The (0 1 0) face of WGeSi (Cmmm, orthorhombic) (film thickness 16.2 Å) was studied in DFT (r2SCAN), where its work function equals 4.4 eV. Within DFT (LDA), the (0 1 0) face of beta-silver(I) telluride (P2<sub>1</sub>/c, monoclinic) (film thickness 8.8 Å) (remark: doubtful: it includes the strain energy of another functional's geometry) is found to have a specific surface energy of 0.4 J/m^2. Within DFT (PBE), a Mn-for-Co substitution (Mn<sub>Co</sub>) in Fe<sub>7</sub>Co (Im-3m, cubic) (on 1 of 4 sublattice sites) is found to have a D(E) averaged from about 0.4 eV below to about 0.4 eV above E<sub>F</sub> of 0.825 states/eV per atom, a spin polarization P close to the Fermi level of 18.37 %, a total spin magnetic moment of the cell of 71.65 μ_B and a max. atomic spin moment m<sub>s</sub> of 2.499 μ_B. The (1 0 0) face of YNbO<sub>4</sub> (yttrium orthoniobate) (P2<sub>1</sub>, monoclinic) (film thickness 15.3 Å) was studied in DFT (PBE) (remark: doubtful: it includes the strain energy of another functional's geometry), where its specific surface energy equals 0.9 J/m^2. Within DFT (r2SCAN), the (0 1 0) face of Zr<sub>3</sub>TiN<sub>2</sub> (Amm2, orthorhombic) (film thickness 7.7 Å) (remark: doubtful: it includes the strain energy of another functional's geometry) is found to have a specific surface energy of 2.3 J/m^2. When the (110) surface of GaP (F-43m) is measured, the ionisation energy is 5.98 eV (single crystal, (110) face, 1x1 surface). The (110) surface of zinc-blende GaP (F-43m) (5.8 Å film) was studied in HSE06@PBE, where its E<sub>vac</sub> − E<sub>VBM</sub> equals 5.8 eV. The (11-20) face of MgRuN<sub>2</sub> (R3m, rhombohedral) (film thickness 4.9 Å) was studied in DFT (PBEsol) (remark: doubtful: it includes the strain energy of another functional's geometry), where its specific surface energy equals 0.9 J/m^2. As measured, CuAlO2 (R-3m) has a = 2.87, c = 16.98 Å (CsCl2I type). delafossite copper(I) aluminate (R-3m, rhombohedral) was studied in DFT (r2SCAN), where its lattice parameter a equals 2.843 Å and its c lattice constant equals 16.97 Å. Within DFT (r2SCAN), the (11-20) face of Ga<sub>2</sub>In<sub>3</sub>As<sub>5</sub> (R3m, rhombohedral) (film thickness 8.4 Å) is found to have a specific surface energy of 0.5 J/m^2. Within DFT (PBEsol), a neutral N antisite on the P site (N<sub>P</sub>) in B<sub>2</sub>NP (P3m1, trigonal) (relative to the pure elements, supercell of 36 atoms) is found to have a defect formation enthalpy ΔH<sub>f</sub> of -1.9 eV. Within vdW-DF, La3YSe4 (Pm-3m) is found to have a volume of 29 Å3/atom. The (0 0 1) face of NiAl<sub>5</sub> (P2/m, monoclinic) (film thickness 19.7 Å) was studied in DFT (LDA) (remark: doubtful: it includes the strain energy of another functional's geometry), where its specific surface energy equals 1.0 J/m^2. Within PBE+D3(BJ), In<sub>2</sub>SeS (Cm, monoclinic) is found to have a lattice parameter a of 20.50 Å, a b of 3.946 Å, a c lattice constant of 8.468 Å, a crystal density of 5.138 g cm⁻³, a mean nearest-neighbour distance of 2.573 Å and a conventional unit-cell parameter β of 105.3 °. Measurements on Si0.70Ge0.30 (alloy, amorphous) find an optical gap of 1.5 eV (film, hydrogenated amorphous alloy). Ge<sub>3</sub>Si<sub>7</sub> (Imm2, orthorhombic) was studied in DFT (PBEsol), where its calculated largest eigenvalue gap in the neighborhood of the Fermi level equals 0.386 eV and its calculated energy of the lowest unoccupied state relative to the highest occupied state equals 0.386 eV. Within PBE0@PBE, the (10-11) face of Li<sub>2</sub>SnN<sub>2</sub> (P-3m1, trigonal) (film thickness 7.6 Å) is found to have an E<sub>vac</sub> − E<sub>VBM</sub> of 4.9 eV. A Ta-for-Mo substitution (Ta<sub>Mo</sub>) (site 4 of 4) in Mo<sub>4</sub>S<sub>5</sub>Te<sub>3</sub> (P3m1, trigonal) (on 1 of 16 sublattice sites) was studied in r2SCAN+D3(BJ), where its energy of substitution equals 0.0 eV. The (1 0 1) face of AuTl<sub>2</sub> (I4/mcm, tetragonal) (film thickness 6.8 Å) was studied in optB88-vdW, where its work function equals 3.6 eV. Mg<sub>2</sub>SnZn<sub>9</sub>O<sub>12</sub> (P31m, trigonal) was studied in MACE-MPA-0 (machine-learned potential), where its bulk modulus B equals 113 GPa. A neutral W antisite on the Ti site (W<sub>Ti</sub>) in TiW<sub>2</sub> (Cmmm, orthorhombic) (36-atom supercell, W-rich conditions) was studied in PET-OMat-S (machine-learned potential), where its defect formation enthalpy ΔH<sub>f</sub> equals -0.4 eV. Within DFT (LDA), GeSi2N4 (P21/m) is found to have a calculated band gap E<sub>g</sub> of 3.6 eV. A neutral S vacancy (next to 3 In) in In2GaS4 (P3m1) (28-atom cell) was studied in DFT (LDA), where its D(E) averaged from about 0.4 eV below to about 0.4 eV above E<sub>F</sub> equals 0.258 states/eV per atom. Within PBE+D4, the (11-20) face of LuAlO<sub>3</sub> (lutetium orthoaluminate) (R3c, rhombohedral) (film thickness 10.5 Å) is found to have an electron affinity of 2.5 eV. Within PET-OMat-S (machine-learned potential), BiSbTe<sub>3</sub> (Cm, monoclinic) (remark: doubtful: it includes the strain energy of another functional's geometry) is found to have a formation energy of -0.1 eV atom⁻¹. CuSnO<sub>2</sub> (P4mm, tetragonal) was studied in MACE-MPA-0 (machine-learned potential) (remark: doubtful: it includes the strain energy of another functional's geometry), where its formation energy equals -0.9 eV atom⁻¹.